DFT results

| compound | symmetry | case | method | remark | defect formation energy [eV] |
|---|---|---|---|---|---|
| RbGaSbH | P3m1, trigonal | neutral Ne at an interstitial site, 36 atoms per supercell, pure elements as reference | PBEsol | - | 0.7 |
| W2TiMoTe8 | P-6m2, hexagonal | neutral Mo-on-Te antisite (site 2 of 4), 36 atoms per supercell, pure elements as reference | MACE-MPA-0 (machine-learned potential) | doubtful: it includes the strain energy of another functional's geometry | 3.0 |
| CsMnAs | P4/nmm, tetragonal | neutral Cs vacancy, 24 atoms per supercell, pure elements as reference | LDA | doubtful: it includes the strain energy of another functional's geometry | 1.3 |
| In5GaP3As3 | Cm | neutral In vacancy (site 3 of 5), 36-atom cell, from the pure elements | PBEsol | - | 3.7 |